First-principles data

According to HSE06 ΔSCF, an O atom (bonded to 2 Al at 1.78 to 1.82 Å and 1 Zn at 1.88 Å; bonded to the added Al; 1.2 Å into the amorphous HfO2 from the interface) at an O vacancy with 2 Al in place of 2 Hf beside it (charge 0; 1.1 Å into the amorphous HfO2 from the interface) in a stack of non-crystalline HfO<sub>2</sub> layer over a non-crystalline In<sub>3</sub>GaZn<sub>2</sub>O<sub>8</sub> underlayer (remark: atoms' shifts narrowly missed their lab check; one small model of the interface; includes a wider rearrangement of the stack; atoms move off their sites) has an O 1s core-level shift relative to the same atom in the defect-free structure of -0.16 eV.
According to LAK ΔSCF on r2SCAN geometries, an O atom (neighbours In at 2.11 Å (which has 6 O), In at 2.11 Å (6 O), In at 2.18 Å (6 O), In at 2.50 Å (5 O); 2.36 Å from the defect) at interstitial H (charge -1; as H on metal; nearest metals In at 1.8 Å, In at 2.3 Å, Ga at 2.4 Å, Ga at 2.6 Å and Ga at 2.9 Å) in amorphous In-Ga oxide (In:Ga = 3:1) (remark: not checked against measurements; a learned potential made the glass; it may ionize in a larger cell; usually not the lowest form at this charge; without the cell's charged background, about 0.2 eV higher per unit of positive charge) has an O 1s core-level binding energy shift relative to the O average in the defect-free film of -1.06 eV.